Compound; Symmetry; Theory; Reflectance (450 nm) [%]; Reflectance (550 nm) [%]; Reflectance (633 nm) [%]; Reflectance (650 nm) [%]
LaAuZn4; Cmcm; r2SCAN; 60; 61; 69; 71
SrNi; Cmcm; r2SCAN; 51; 47; 46; 46
Zr2IrAl; P2_1/m; r2SCAN; 45; 51; 52; 52
trititanium aluminide; Pmmn; r2SCAN; 54; 54; 56; 56
CaLaIr4; F-43m; r2SCAN; 64; 71; 69; 69
Fe2Ni3Rh; Cmmm; r2SCAN; 64; 65; 65; 65
Y4Ni4Ga; C2/m; r2SCAN; 54; 55; 57; 57
MnCo4In; F-43m; r2SCAN; 56; 59; 61; 63
Zr6BP2; P-62m; r2SCAN; 42; 62; 58; 59
zirconium tritelluride; P2_1/m; r2SCAN+rVV10; 36; 36; 40; 41
TiZnInGa; Pmmm; r2SCAN; 50; 55; 54; 54
LaHfTiIr2; I-4m2; r2SCAN; 43; 47; 55; 56